F-terminated α-cristobalite SiO2(101) (4.9 F nm⁻²), etch step (*O)3SiF + H(g) → (*O)2SiF• + *OH (H• breaking the Si-O back bond, from the O side), 1.63 nm² surface cell | transition-state theory on rev-vdW-DF2//r2SCAN+rVV10 (remark: r2SCAN+rVV10 missed its lab check on barriers; a lower path may exist; semilocal DFT tends to lower or remove radicals' barriers) | base-10 logarithm of the reaction rate in s⁻¹ per unoccupied site, starting from the gaseous reactant at 1 Torr and 25 °C: -18.9 | base-10 logarithm of the reaction rate in s⁻¹ per unoccupied site, starting from the gaseous reactant at 1 Torr and 250 °C: -8.6 | base-10 logarithm of the reaction rate in s⁻¹ per unoccupied site, starting from the gaseous reactant at 1 Torr and 600 °C: -3.1